DFT results

When SiHI adsorbed on Si-terminated ZrSi2(021) (axes c < a < b) is calculated with RPBE//rev-vdW-DF2 (remark: the same calculation in rev-vdW-DF2 missed its lab check), the formation energy (against SiH4(g), HI(g) and H2(g)) is -1.12 eV.
When a missing Mo atom in amorphous MoN (mean over sites) is calculated with r²SCAN (remark: not checked against measurements; a learned potential made the glass; sites were chosen for an easy hop of the host's atom), the formation energy (against bulk Mo) is 1.66 eV.
When Rh(acac)2 adsorbed on Si-terminated MnP-type RhSi(011) (axes b < a < c) (acac: acetylacetonate) is calculated with rev-vdW-DF2 (remark: this method missed its lab check), the formation energy (against Rh(s), CH4(g), H2O(g) and H2(g)) is 8.11 eV.
We ran HSE on interstitial hydrogen near the interface between amorphous SiO2 and the underlying amorphous InGaZnO4 (4.0 Å into the amorphous InGaZnO4 from interface 2, bonded to 1 O at charge +1, bonded to 1 Ga at charge -1, Fermi level at the VBM of amorphous InGaZnO4, against H2 molecules) (remark: one site in one model; its depth differs with its charge; not checked against measurements) and found that its formation energy (charge +1) is -3.26 eV.
We ran HISS on the N dopant at the O site of amorphous In-Zn-O with cation ratio In:Zn = 1:5 (at an O site originally bonded to Zn at 1.96 Å, Zn at 1.99 Å, Zn at 2.01 Å, Zn at 2.09 Å, Fermi level at the conduction band minimum, against ½N2 and ½O2) (remark: a learned potential made the glass; not checked against measurements, and a related check on crystals missed; one site in one model) and found that its formation energy (charge +1) is 5.56 eV and its formation energy (charge -1) is 3.76 eV.
We ran RPBE//rev-vdW-DF2 on CH2CHCH2 adsorbed on the Co/Si-terminated CoSi2(110) surface (remark: the same calculation in rev-vdW-DF2 missed its lab check) and found that its formation energy (against CH4(g) and H2(g)) is 3.19 eV.
When the SiCl/Mo(110) adsorption system is calculated with r2SCAN+rVV10//rev-vdW-DF2 (remark: the same calculation in rev-vdW-DF2 missed its lab check; some starts fell apart, so it may be short-lived), the formation energy (against SiH4(g), HCl(g) and H2(g)) is -2.59 eV.
We ran r2SCAN+rVV10//rev-vdW-DF2 on CHCHCC adsorbed on the Al/Co-terminated CoAl(110) surface (remark: the same calculation in rev-vdW-DF2 missed its lab check; the slab's lower magnetic state isn't used) and found that its formation energy (against CH4(g) and H2(g)) is 5.28 eV.
When the neutral silicon vacancy (VSi) in WSi2 in No. 139 (rich limits set by the pure elements or spontaneous vacancies, ignoring other compounds) is calculated with r²SCAN (remark: not checked against measurements; may not be converged with the cell's size), the formation energy (W-rich) is 1.56 eV and the formation energy (Si-rich) is 2.03 eV.
When Ti(CH3)Cp2 adsorbed on Si-terminated C54-TiSi2(111) is calculated with rev-vdW-DF2 (remark: this method missed its lab check; some starts fell apart, so it may be short-lived), the formation energy (against Ti(s), CH4(g) and H2(g)) is 9.66 eV.
We ran RPBE//rev-vdW-DF2 on NH2 adsorbed on Ru(0001) precovered with 0.6 cymene per nm² (1.59 nm² cell, cymene: p-cymene) (remark: the same calculation in rev-vdW-DF2 missed its lab check on clean surfaces) and found that its formation energy (against NH3(g) and H2(g)) is -0.12 eV.
When N on O's site in amorphous In-Ga-Zn oxide (In:Ga:Zn = 1:2:1) (at an O site originally bonded to Ga at 1.85 Å, Zn at 1.94 Å, In at 2.27 Å, Fermi level at the conduction band minimum, against ½N2 and ½O2) is calculated with DD-PBE0 (remark: a learned potential made the glass; not checked against measurements, and a related check on crystals missed; a single hole may be bound too weakly; one site in one model), the formation energy (charge 0) is 4.39 eV.
When O-precovered Rh(111) (7.9 O per nm²) with adsorbed HCO (1.01 nm² cell) is calculated with r2SCAN+rVV10//rev-vdW-DF2 (remark: the same calculation in rev-vdW-DF2 missed its lab check on clean surfaces; the layer rearranges into a higher form than its reference, and a lower one may exist; the search may have missed a lower arrangement of the layer; the slab's lower magnetic state isn't used), the formation energy (against CH4(g), H2O(g) and H2(g)) is 2.25 eV.
We ran HSE on an O vacancy near the interface of Hf0.5Zr0.5O2/SiO2 on Si(001) (2.6 Å into the amorphous SiO2 from interface 3, the second interface of SiO2 with Hf0.5Zr0.5O2, at a site bonded to 1 Hf + 1 Si, Fermi level at the VBM of Si, against O2 molecules) (remark: one site in one model; not checked against measurements) and found that its formation energy (charge +2) is 5.57 eV, its formation energy (charge +1) is 5.89 eV and its formation energy (charge 0) is 6.22 eV.
When interstitial hydrogen near the interface between amorphous ZrO2 and the underlying amorphous Al2O3 (5.8 Å into the amorphous ZrO2 from interface 2, bonded to 1 O at charge +1, bonded to 2 Zr at charge -1, Fermi level at the VBM of amorphous ZrO2, against H2 molecules) is calculated with r²SCAN (remark: one site in one model; the H stays a proton, with its electrons on the stack's own atoms; not checked against measurements), the formation energy (charge 0) is 1.00 eV.
We ran HSE on a single O2 molecule in an interstitial position in amorphous 1:2 Ga-Zn oxide (at a site beside a void where it rests at charge 0 as a triplet O2 molecule, with O bonded to no metal, and O bonded to no metal, Fermi level at the conduction band minimum, against O2 gas) (remark: a learned potential made the glass; not checked against measurements, and a related check on crystals missed; without dispersion; one site in one model) and found that its formation energy (charge 0) is 0.32 eV.